Task: estimate the TASK result for an ordinary Ge–Ge bond with additional H in the vicinity of the interface of GeO$_2$ with (001) germanium (model 2) (in the germanium, 0.0 Å away from interface 1) (remark: one site in one model; shallow levels aren't counted; the passivant doesn't stay bonded at the defect).
Answer: stable charge with the Fermi level at the VBM of Ge 1 e and stable charge with the Fermi level at the CBM of Ge -1 e